Computed values

Within r²SCAN+rVV10, the (112) surface of KBa4Sb3O [I4/mcm] is found to have an E_surf of 0.52 J m-2.
Within r²SCAN+rVV10, the (31-2) surface plane of grumiplucite (Bi2HgS4) [C2/m] is found to have an E_surf of 0.42 J m-2.
ordered CdTe0.2S0.8 [I-4] was studied in DFT-r2SCAN, where its ΔEf equals -0.74 eV atom⁻¹.
bismuth silicon oxide (Bi12SiO20) [I23] was studied in DD-RSH-CAM with spin-orbit coupling, where its calculated energy by which the lowest direct gap exceeds the band gap with the DD-RSH-CAM functional equals 0.27 eV.
Within DFT-r2SCAN, ZrCoNi [Imma] is found to have an average volume per atom of 13.8 Å³/atom.
Within an optimally tuned hybrid with spin-orbit coupling, Cd3Ta2O8 [C2/c] is found to have a calculated energy band gap of 4.70 eV.
Ba6Mg23 [Fm-3m] was studied in DFT-r2SCAN, where its density equals 2.62 g/cm³, its energy relative to competing phases equals -4 meV per atom, its energy of cohesion equals 1.86 eV atom⁻¹ and its total DOS at the Fermi energy equals 0.63 per eV per atom.
Within DFT-r2SCAN, CaLa2Cu2Pb2As4(0001) surface [P-3m1] is found to have an electron work function of 2.56 eV.
Within r²SCAN+rVV10, Sc2PbP [R-3m] is found to have a magnetic moment per atom of 0.00 μ_B/atom.
Within DFT-r2SCAN, the (20-1) surface plane of magnesium metavanadate (MgV2O6) [C2/m] is found to have an IP of 8.77 eV.
ZnNiAl4O8 [R3m] was studied in DFT-r2SCAN, where its density equals 4.56 g/cm³, its energy relative to competing phases equals 33 meV per atom and its energy of cohesion equals 5.85 eV atom⁻¹.
Cd2Sn2SbP3 [C2] was studied in DFT-r2SCAN, where its density equals 5.09 g/cm³, its energy relative to competing phases equals 27 meV per atom and its energy of cohesion equals 2.80 eV atom⁻¹.
Within band alignment (HSE06, as a correction to r²SCAN+rVV10), the (110) surface plane of gallium(III) arsenide (GaAs) is found to have a HER driving force of conduction-band electrons at pH 7 from HSE06 of 0.36 eV, an OER driving force of photogenerated holes at pH 7 from HSE06 of 0.01 eV and a min(HER margin, OER margin) at pH = 7 (HSE06, most stable surface) of 0.01 eV.
Within r²SCAN+D4, HoB [Cmcm] (remark: 4f moments left out) is found to have a magnetic moment per atom of 0.00 μ_B/atom.
Na2Sn2Se3 [I213] was studied in r²SCAN with spin-orbit coupling, where its VBM spin splitting (r2SCAN) equals 99 meV, its r2SCAN spin splitting at the conduction band minimum equals 247 meV and its valley splitting energy at the top of the valence band with the r2SCAN meta-GGA equals 99 meV.
Within DFT-PBEsol, the (210) surface plane of platinum monoxide (PtO) [P42/mmc] is found to have an E_surf of 0.94 J m-2.